* BaTiO3 (P63/mmc): r2SCAN meta-GGA effective mass of holes in the a–b plane 2.0 m_0, hole mass parallel to the c-axis 1.9 m_0
* Mg2Pd9Zn (P4/mmm): r2SCAN meta-GGA ratio of absorption cross-section to particle volume for a small sphere suspended in water at wavelengths of 400 to 700 nm 17 μm²/μm³, ratio of absorption cross-section to particle volume for a small sphere suspended in water at wavelengths of 700 to 1350 nm 5.1 μm²/μm³
* ZnIn$_{2}$Ga$_{6}$ (P2/m): r2SCAN meta-GGA C$_{44}$ 17.4 GPa, C$_{55}$ 13.3 GPa, C$_{66}$ 5.2 GPa, C$_{15}$ 3.5 GPa, C$_{25}$ -1.7 GPa, C$_{35}$ 3.4 GPa
* MnZr$_{4}$Se$_{8}$ (C2/m): r2SCAN meta-GGA average volume per atom 24 Å³ per atom
* Na$_{2}$PbReCl$_{8}$ (P2/m): r²SCAN+rVV10 shortest Re–Cl distance 2.37 angstrom, shortest Na–Cl distance 2.67 angstrom, shortest Pb–Cl distance 2.74 angstrom
* Mn6FeRu (Cmmm): r2SCAN meta-GGA ε′(633 nm) 7.0, absorptive part ε$_{2}$ of the complex permittivity for 633 nm light 28
* VMoIrPt (Pmmm): r2SCAN meta-GGA ε$_{2}$ at 3 eV excluding the intraband (Drude) term 28, ε$_{2}$ at 5 eV excluding the intraband (Drude) term 9.6
* Eu$_{2}$FeN$_{3}$ (P$\bar{1}$): r2SCAN meta-GGA saturation magnetisation μ_0M_s 2.21 T, spin polarisation P(E$_{F}$) 99 %